Calculated properties

Cu2Si2AsP3 in C2
functional: r2SCAN meta-GGA
average volume per atom: 18 Å³ per atom